gaseous AsCl2(NH2) | PBE0-D3(BJ) | molecular dipole 2.37 D | highest occupied molecular orbital (HOMO) energy -8.27 eV | computed ΔE_HOMO-LUMO 6.77 eV | vibrational zero-point energy 75.2 kJ mol⁻¹ | standard molar entropy at 298 K 341 J/(mol K) | wavenumber of the strongest IR-active mode in the harmonic approximation 580 cm^-1
gaseous triplet Cu(SiH2Cl)Cl2 | ωB97X-D3(BJ) (remark: a species has a lower, rearranged form; a species is a high-lying triplet, not what would really form) | μ_tot 3.13 D
gaseous Ta(iBu)Cl4 | PBE0-D3(BJ) | molecular dipole 1.90 D | highest occupied molecular orbital (HOMO) energy -8.40 eV | computed ΔE_HOMO-LUMO 5.25 eV | vibrational zero-point energy 332.3 kJ mol⁻¹ | standard molar entropy at 298 K 501 J/(mol K) | wavenumber of the strongest IR-active mode in the harmonic approximation 360 cm^-1
an isolated pair of neutral Kr and Te atoms, lowest electronic state found, positive if the Te end is positive | scalar-relativistic r²SCAN | dipole moment function μ(R) at R = 3.5 Å -0.45 D | dipole moment function μ(R) at R = 3.75 Å -0.28 D
gaseous BBr3(PH3) | PBE0-D3(BJ) | molecular dipole 5.25 D | highest occupied molecular orbital (HOMO) energy -7.57 eV | computed ΔE_HOMO-LUMO 6.78 eV | vibrational zero-point energy 90.0 kJ mol⁻¹ | standard molar entropy at 298 K 384 J/(mol K) | wavenumber of the strongest IR-active mode in the harmonic approximation 703 cm^-1
gaseous WF3(OH), name: trifluoro(hydroxo)tungsten | ωB97M-V without VV10//ωB97X-D3(BJ) | μ_tot 3.26 D
gaseous Sn(OH)2 | PBE0-D3(BJ) | molecular dipole 2.50 D | highest occupied molecular orbital (HOMO) energy -7.54 eV | computed ΔE_HOMO-LUMO 5.51 eV | vibrational zero-point energy 68.7 kJ mol⁻¹ | standard molar entropy at 298 K 297 J/(mol K) | wavenumber of the strongest IR-active mode in the harmonic approximation 582 cm^-1
gaseous GaH2Br, name: bromodihydridogallium | ωB97M-V without VV10//ωB97X-D3(BJ) | μ_tot 1.89 D
neutral Xe atom interacting with a neutral Tl atom in vacuum, lowest electronic state found, positive if the Tl end is positive | scalar-relativistic r²SCAN | dipole moment function μ(R) at R = 1.5 Å -4.08 D | dipole moment function μ(R) at R = 1.6 Å -4.19 D | dipole moment function μ(R) at R = 1.8 Å -4.24 D | dipole moment function μ(R) at R = 2 Å -4.03 D | dipole moment function μ(R) at R = 2.2 Å -3.60 D | dipole moment function μ(R) at R = 2.4 Å -3.06 D
neutral K atom interacting with a neutral Rh atom in vacuum, lowest electronic state found, positive if the Rh end is positive | scalar-relativistic r²SCAN | dipole moment function μ(R) at R = 0.25 Å 0.88 D | dipole moment function μ(R) at R = 0.3 Å -0.05 D | dipole moment function μ(R) at R = 0.35 Å -1.88 D | dipole moment function μ(R) at R = 0.4 Å -1.90 D | dipole moment function μ(R) at R = 0.45 Å -4.07 D | dipole moment function μ(R) at R = 0.5 Å -4.03 D
an isolated pair of neutral Be and N atoms, lowest electronic state found, positive if the N end is positive | scalar-relativistic r²SCAN | dipole moment function μ(R) at R = 0.6 Å 1.68 D | dipole moment function μ(R) at R = 0.7 Å 1.18 D | dipole moment function μ(R) at R = 0.8 Å -3.40 D | dipole moment function μ(R) at R = 0.9 Å -3.96 D | dipole moment function μ(R) at R = 1 Å -4.19 D | dipole moment function μ(R) at R = 1.1 Å -4.46 D
gaseous TaCl5(NH3), name: amminepentachlorotantalum | ωB97M-V without VV10//ωB97X-D3(BJ) | μ_tot 4.21 D
neutral Co atom interacting with a neutral As atom in vacuum, lowest electronic state found, positive if the As end is positive | scalar-relativistic r²SCAN | dipole moment function μ(R) at R = 1.2 Å 0.42 D | dipole moment function μ(R) at R = 1.3 Å 0.28 D | dipole moment function μ(R) at R = 1.4 Å -0.23 D | dipole moment function μ(R) at R = 1.5 Å -0.62 D | dipole moment function μ(R) at R = 1.6 Å -1.33 D | dipole moment function μ(R) at R = 1.8 Å -1.89 D
gaseous AlF2Cl | PBE0-D3(BJ) | molecular dipole 0.51 D | highest occupied molecular orbital (HOMO) energy -9.99 eV | computed ΔE_HOMO-LUMO 8.38 eV | vibrational zero-point energy 17.7 kJ mol⁻¹ | standard molar entropy at 298 K 299 J/(mol K) | wavenumber of the strongest IR-active mode in the harmonic approximation 829 cm^-1
gaseous MnCp(CO)3 | PBE0-D3(BJ) | molecular dipole 3.45 D | highest occupied molecular orbital (HOMO) energy -6.88 eV | computed ΔE_HOMO-LUMO 6.36 eV | vibrational zero-point energy 295.2 kJ mol⁻¹ | standard molar entropy at 298 K 439 J/(mol K) | wavenumber of the strongest IR-active mode in the harmonic approximation 2064 cm^-1
neutral Cl atom interacting with a neutral Au atom in vacuum, lowest electronic state found, positive if the Au end is positive | scalar-relativistic r²SCAN | dipole moment function μ(R) at R = 0.7 Å -1.09 D | dipole moment function μ(R) at R = 0.8 Å -1.18 D | dipole moment function μ(R) at R = 0.9 Å 0.30 D | dipole moment function μ(R) at R = 1 Å 1.12 D | dipole moment function μ(R) at R = 1.1 Å 1.56 D | dipole moment function μ(R) at R = 1.2 Å 1.79 D
gaseous W(C5Me5)(CH2SiMe3)O2 (CH2SiMe3 has SMILES C[Si](C)(C)[CH2-]), from the crystal with space group Pnma, 4 formula units per primitive cell | rev-vdW-DF2 | total dipole moment μ_tot 5.37 D | average W-O bond distance 1.748 Å | average W-C bond distance 2.399 Å
gaseous Hf(NMe2)3(OEt) | PBE0-D3(BJ) | molecular dipole 0.55 D | highest occupied molecular orbital (HOMO) energy -5.85 eV | computed ΔE_HOMO-LUMO 5.55 eV | vibrational zero-point energy 822.6 kJ mol⁻¹ | standard molar entropy at 298 K 643 J/(mol K) | wavenumber of the strongest IR-active mode in the harmonic approximation 2964 cm^-1
gaseous MoO2Cl2(OH2), name: aquadichlorodioxomolybdenum | ωB97M-V without VV10//ωB97X-D3(BJ) | μ_tot 4.18 D
gaseous Ga2(NHtBu)2Cl4, from the crystal with space group P21/c, 2 formula units per primitive cell | rev-vdW-DF2 | total dipole moment μ_tot 0.00 D | smallest harmonic vibrational wavenumber ν̃_min 9 cm^-1 | average Ga-Cl bond distance 2.165 Å | average Ga-N bond distance 2.005 Å
neutral H atom interacting with a neutral Pd atom in vacuum, lowest electronic state found, positive if the Pd end is positive | scalar-relativistic r²SCAN | dipole moment function μ(R) at R = 0.6 Å 0.79 D | dipole moment function μ(R) at R = 0.7 Å 0.86 D | dipole moment function μ(R) at R = 0.8 Å 0.93 D | dipole moment function μ(R) at R = 0.9 Å 1.03 D | dipole moment function μ(R) at R = 1 Å 1.16 D | dipole moment function μ(R) at R = 1.1 Å 1.30 D
gaseous HfBr2 | PBE0-D3(BJ) | molecular dipole 0.01 D | highest occupied molecular orbital (HOMO) energy -6.15 eV | computed ΔE_HOMO-LUMO 3.50 eV | vibrational zero-point energy 3.0 kJ mol⁻¹ | standard molar entropy at 298 K 322 J/(mol K) | wavenumber of the strongest IR-active mode in the harmonic approximation 273 cm^-1
gaseous In(dmap)2Cl, from the crystal with space group P-1, 2 formula units per primitive cell, hypothetical packing copied from the Ga analogue | rev-vdW-DF2 | total dipole moment μ_tot 2.14 D | average In-Cl bond distance 2.399 Å | average In-O bond distance 2.074 Å | average In-N bond distance 2.368 Å
gaseous Al(CH3CH(CH2)CH3)2Cp | PBE0-D3(BJ) | magnitude of the electric dipole moment, μ 0.81 D | highest occupied molecular orbital energy -5.97 eV | computed E_LUMO − E_HOMO 5.65 eV | E_ZPE 856.6 kJ mol⁻¹ | standard molar entropy at 298 K 560 J/(mol K)